Simulation summary

With GGA-PBEsol, we obtain for InGaO3 (space group R3c) an incompressibility of 176 GPa.
Calculations on lithium cadmium phosphide (Li$_4$CdP$_2$) (space group R$\bar{3}$m, no. 166) with BLYP yield an incompressibility of 30 GPa.
Calculations on Al$_4$P$_2$AsSb (space group R3m, no. 160) with PET-MAD-S 1.6 (machine-learned potential) yield an incompressibility of 68 GPa.
With SevenNet-l3i5 (machine-learned potential), we obtain for sodium lithium tantalum oxide (NaLiTa$_2$O$_6$) (space group R3, no. 146) an incompressibility of 104 GPa.
With PET-OMAD-S (machine-learned potential), we obtain for cadmium lead selenide (CdPb$_3$Se$_4$) (space group Pm$\bar{3}$m, no. 221) an incompressibility of 51 GPa.
Calculations on intermetallic Ni$_3$Al$_4$ (space group C2/m, no. 12) with EAM (force field) yield an incompressibility of 135 GPa.
Calculations on copper indium selenide (CuInSe$_2$) (space group P3m1, no. 156) with GGA-PBEsol yield an incompressibility of 61 GPa. Measurements on CuInSe2 (chalcopyrite, I-42d) find a bulk modulus of 62 GPa.
With MACE-MPA-0 (machine-learned potential), we obtain for MgZnBiSbN4 (space group I-4m2) an incompressibility of 140 GPa.
With PET-OMat-S (machine-learned potential), we obtain for In$_2$GaAlSb$_3$As (space group Pmm2, no. 25) an incompressibility of 44 GPa.
With GGA-PBE, we obtain for cobalt nickel silicide (CoNi$_3$Si$_8$) (space group Pm$\bar{3}$m, no. 221) an incompressibility of 151 GPa.
Calculations on Al$_4$SbAs$_3$ (space group P$\bar{4}$3m, no. 215) with PET-MAD-S 1.6 (machine-learned potential) yield an incompressibility of 62 GPa.
With PET-OMat-S (machine-learned potential), we obtain for In$_2$CTe (space group R3m, no. 160) an incompressibility of 44 GPa.
Calculations on Al$_4$As$_3$P (space group P$\bar{4}$3m, no. 215) with PET-OMAD-S (machine-learned potential) yield an incompressibility of 71 GPa.
With rigid-ion Morse (force field), we obtain for MgZnGeO$_4$ (space group Imma, no. 74) an incompressibility of 177 GPa.
Calculations on NaLiTaNbO$_6$ (space group R3, no. 146) with GGA-PBE yield an incompressibility of 103 GPa.
Calculations on strontium calcium fluoride (SrCaF$_4$) (space group P4/mmm, no. 123) with GGA-PBEsol yield an incompressibility of 79 GPa.